Computed values

According to HSE06, Ca3Ge2P4 in P2_1/c has a minimum vertical separation between the two lowest conduction bands near the CBM (HSE06, up to 5 eV) of 0.00 eV.
At the HSE06 level, Cd2SnGeP4 in I-4 shows a minimum vertical separation between the two lowest conduction bands near the CBM (HSE06, up to 5 eV) of 0.66 eV.
According to HSE06, SnGa2ZnP4 in I-42m has a minimum vertical separation between the two lowest conduction bands near the CBM (HSE06, up to 5 eV) of 0.03 eV.
At the HSE06 level, InSmBa2Se5 in Cmc2_1 (remark: without spin-orbit coupling) shows a minimum vertical separation between the two lowest conduction bands near the CBM (HSE06, up to 5 eV) of 0.50 eV.
At the HSE06 level, SrTlCl3 in Pnma (carriers: electrons) shows a minimum vertical separation between the two lowest conduction bands near the CBM (HSE06, up to 5 eV) of 0.00 eV.
According to HSE06, AgAlSnSe4 in I-4 has a minimum vertical separation between the two lowest conduction bands near the CBM (HSE06, up to 5 eV) of 1.69 eV.
At the HSE06 level, Cu3VSe2S2 in Cmm2 shows a minimum vertical separation between the two lowest conduction bands near the CBM (HSE06, up to 5 eV) of 0.16 eV and an average effective mass of the heavier carrier (HSE06) of 2.20 m_0.
According to HSE06, Ga4GeSb2Te in I-42m has a minimum vertical separation between the two lowest conduction bands near the CBM (HSE06, up to 5 eV) of 0.44 eV.
At the HSE06 level, Tl2ZnSnS4 in I-42m shows a minimum vertical separation between the two lowest conduction bands near the CBM (HSE06, up to 5 eV) of 2.13 eV.
According to HSE06, SnTl4Se4 in P2_1/c has a minimum vertical separation between the two lowest conduction bands near the CBM (HSE06, up to 5 eV) of 0.00 eV.
According to HSE06, HfZnN2 in P3m1 has a minimum vertical separation between the two lowest conduction bands near the CBM (HSE06, up to 5 eV) of 1.78 eV.
According to HSE06, MgAg2SiS4 in Pc (carriers: electrons) has a minimum vertical separation between the two lowest conduction bands near the CBM (HSE06, up to 5 eV) of 1.06 eV.
According to HSE06, herzenbergite (SnS) has a minimum vertical separation between the two lowest conduction bands near the CBM (HSE06, up to 5 eV) of 0.79 eV and an average effective mass of the heavier carrier (HSE06) of 0.479 m_0.
According to HSE06, SnTl2Sb2S6 in P-3 has a minimum vertical separation between the two lowest conduction bands near the CBM (HSE06, up to 5 eV) of 1.26 eV and an average effective mass of the heavier carrier (HSE06) of 1.512 m_0.
At the HSE06 level, BiLa3O7 in Cmcm shows a minimum vertical separation between the two lowest conduction bands near the CBM (HSE06, up to 5 eV) of 1.19 eV, an average effective mass of the heavier carrier (HSE06) of 2.39 m_0 and a ratio of the larger to the smaller of the average electron and hole effective masses in HSE06 of 3.07.